* Cr2O4Zn in Fd-3m, #227: r2SCAN+U total magnetic moment per atom 0.00 Bohr magnetons per atom
* wurtzite-kesterite Cu2Se4SiZn: HSE06 total magnetic moment per atom 0.00 Bohr magnetons per atom
* N6W5 in P6_3/mcm, #193: r²SCAN total magnetic moment per atom 0.00 Bohr magnetons per atom
* Mn6ScSn6 in P6/mmm, #191: r²SCAN (remark: the magnetic order is undecided) total magnetic moment per atom 0.00 Bohr magnetons per atom
* La6MoO12 in R-3, #148: r²SCAN total magnetic moment per atom 0.00 Bohr magnetons per atom
* Co2Lu3Si3 in Cmcm, #63: r²SCAN total magnetic moment per atom 0.00 Bohr magnetons per atom
* Ag8Hg16In7Se32Zr in P1, #1: r2SCAN+rVV10 total magnetic moment per atom 0.00 Bohr magnetons per atom
* GeKLaS4 in P2_1, #4: r²SCAN total magnetic moment per atom 0.00 Bohr magnetons per atom
* MgAuF5 in P-1: r²SCAN total magnetic moment per atom 0.00 Bohr magnetons per atom
* AuMgPd4 in Cmmm, #65: r²SCAN total magnetic moment per atom 0.00 Bohr magnetons per atom
* SnTa in P2_13, #198: r²SCAN total magnetic moment per atom 0.00 Bohr magnetons per atom
* Ni2Al in P-3m1: r²SCAN total magnetic moment per atom 0.00 Bohr magnetons per atom